According to r2SCAN+rVV10, CsBTeS [Immm] has a ΔHf of -0.70 eV atom⁻¹.

At the a learned potential level, TiTa6W [R3m] (pair: Ta Ti) shows a lowest two-atom swap energy from a machine-learned potential of -0.17 eV and an E(lowest other small-cell ordering) − E(this ordering) by MLIP of -12 meV atom⁻¹.

At the r2SCAN level, LaBiI2F [P3m1] shows a ΔHf of -2.16 eV atom⁻¹.

At the r2SCAN level, PbBeGeO4 [I-4] shows a ΔHf of -1.97 eV atom⁻¹.

According to HSE06+D3, ottemannite Sn2S3 has a calculated Eg (direct) of 1.06 eV, a calculated E_gap with SO coupling of 1.02 eV, a mass per unit volume of 4.98 g cm⁻³ and a decomposition energy ΔEd (compound minus competing phases) of 2 meV atom⁻¹. In the lab, it shows a band gap of 1.1 eV (single crystal, 300 K, indirect, XPS and IPES) and a density of 4.87 g/cm³ (ottemannite, synthetic).

According to PBEsol with the coupling to phonons, Re2AlSi2 [I4/mmm] has a Sommerfeld coefficient of 10.00 mJ/(mol K²).

At the phonons alone in r2SCAN, at 300 K level, SrLaOs2N4 [P4/mmm] shows an electron MFP at 300 K from r²SCAN of 15.5 nm.

According to r2SCAN, K2NbO3(OH) [P1] (remark: without LO-TO splitting) has a highest optical phonon frequency at Γ of 3761 cm^-1.

According to r2SCAN+rVV10, Ba2Ta2O7 [Cmcm] (remark: without LO-TO splitting) has a highest optical phonon frequency at Γ of 874 cm^-1.

According to r2SCAN, Mg2Rh [P4/mmm] has a volume of 19.4 A^3/atom.

According to r2SCAN+rVV10, CsH2PO4 [Fdd2] has a pressure dependence of the mean index of refraction d⟨n⟩/dP of 15.27 10⁻³ per GPa, a max. AOFM for longitudinal acoustic waves of 12.01 10⁻¹⁵ s³/kg and a maximum Brillouin figure of merit n⁷p²/(ρv) of 194.1 10⁻⁹ m² s/kg.

At the a calculation of effective masses (r2SCAN on HSE06's structure, without spin-orbit coupling) level, BaPbSn2O6 [Imm2] shows a mean hole effective mass mh* of 2.14 mₑ, an electron effective mass for density of states calculations of 0.27 mₑ, a smallest principal value of the conduction-band effective mass tensor of 0.27 mₑ, an electron effective mass in the heaviest direction of 0.28 mₑ, an energy separation to the next conduction band at the CBM of 4.59 eV and a valence-band DOS effective mass of 6.44 mₑ.